Computed values

At the LDA level, ordered Cd0.4Mg0.4Zn0.2Se [R3m] shows an electron effective mass m* of 0.11 mₑ.
At the r2SCAN level, Ag2SnF6 [P-31m] shows an electron effective mass m* of 0.48 mₑ.
At the HSE06+D3(BJ) level, TiSn3SSe7 [P3m1] shows an electron effective mass m* of 0.58 mₑ.
At the PBEsol level, MgTlBiCl6 [P312] (remark: doubtful) shows an electron effective mass m* of 0.81 mₑ.
According to PBEsol, ordered NaHgTe0.25Se0.75 [Cm] has an electron effective mass m* of 0.23 mₑ.
At the N12 level, FrPbF3 [R3c] shows an electron effective mass m* of 0.57 mₑ.
At the AM05 level, MgPb2S3 [Immm] shows an electron effective mass m* of 0.25 mₑ.
According to r2SCAN, ordered RbCd0.5Zn0.5F3 [Fm-3m] has an electron effective mass m* of 0.45 mₑ.
At the vdW-DF2 level, Li3YAs2 [P-3m1] shows an electron effective mass m* of 0.36 mₑ.
According to PBEsol, BeAg2TiSe4 [I-42m] has an electron effective mass m* of 2.30 mₑ.
According to optB88-vdW, SrGe2Se3 [P-3m1] has an electron effective mass m* of 0.19 mₑ.
According to r2SCAN+SOC, MgWN2 [P63mc] has an electron effective mass m* of 0.51 mₑ.
At the r2SCAN level, Cu2ZnIn2Se2S3 [Cm] (remark: doubtful: the gap is so narrow that the bands may be inverted) shows an electron effective mass m* of 0.08 mₑ.
According to PBEsol, BaSiSe3 [C2/m] (remark: doubtful) has an electron effective mass m* of 0.71 mₑ.
At the HSE12s level, ordered In0.75Al0.25P0.25Sb0.75 [Amm2] shows an electron effective mass m* of 0.05 mₑ.
According to PBEsol, ordered AlAs0.5Sb0.5 [Pmm2] has an electron effective mass m* of 0.22 mₑ.
At the LAK level, InGeSbTe3 [P3m1] (remark: doubtful: it relaxed to a cell whose proportions differ from the given one's by over 8%) shows an electron effective mass m* of 0.25 mₑ.
At the rVV10 level, La2I5Br [Amm2] shows an electron effective mass m* of 1.45 mₑ.
According to PBEsol, Tl2SBr3Cl3 [Fmm2] has an electron effective mass m* of 0.40 mₑ.
According to PBEsol, CsLuRuH6 [F-43m] has an electron effective mass m* of 1.25 mₑ.
At the AM05 level, CaBeSbH [P3m1] shows an electron effective mass m* of 0.52 mₑ.
At the r2SCAN+D3(BJ)-ATM level, ordered Mg0.5Zn0.5BeSe0.5S1.5 [Cm] shows an electron effective mass m* of 0.43 mₑ.
At the PBEsol level, Mg2Si2PSb3 [C2] shows an electron effective mass m* of 0.26 mₑ.
At the r2SCAN+D3(BJ)-ATM+SOC level, Ca4TeSe3 [R-3m] shows an electron effective mass m* of 0.38 mₑ.